{"formula": "Pd12Au6Al", "sg": "R-3", "xc": "DFT-r2SCAN", "mean Pd Bader volume [Å³]": 15.6, "mean Au Bader volume [Å³]": 17.1, "mean Al Bader volume [Å³]": 7.3}
{"formula": "triclinic C₁₅H₁₅FN₄O₄", "sg": "#2", "xc": "r²SCAN+rVV10", "hole effective mass along a direction 9° from [101] [m0]": 13, "effective hole mass at 12 degrees from the direction perpendicular to the a–c plane [m0]": 27}
{"formula": "cubic V₄SbTe₈", "sg": "#216", "xc": "r²SCAN+rVV10", "DOS at E_F with SOC [per eV per atom]": 0.72}
{"formula": "monoclinic PbSn(AsO₄)₂", "sg": "#12", "xc": "DFT-r2SCAN", "hole eff. mass (3° from a) [m0]": 2.6, "m* of holes at 3° from the normal to (001) [m0]": 4.8, "m*_h,b [m0]": 6.0}
{"formula": "cubic Hg₃TeO₆", "sg": "#206", "xc": "DFT-r2SCAN", "distance between the nearest tellurium and oxygen atoms [angstrom]": 1.94, "distance between the nearest mercury and oxygen atoms [angstrom]": 2.05}
{"formula": "tetragonal Y₂Cu₃Ga₅", "sg": "#115", "xc": "DFT-r2SCAN", "distance between the nearest copper and gallium atoms [angstrom]": 2.40, "smallest gallium–gallium separation d_min [angstrom]": 2.44, "distance between the nearest yttrium and gallium atoms [angstrom]": 3.14}
{"formula": "rhombohedral ZnAuO₂", "sg": "#166", "xc": "DFT-r2SCAN", "N(E_F) [per eV per atom]": 0.65}
{"formula": "monoclinic La₃IrPt", "sg": "#12", "xc": "DFT-r2SCAN", "resistivity × MFP, worst axis [×10⁻¹⁶ Ω m²]": 30.6}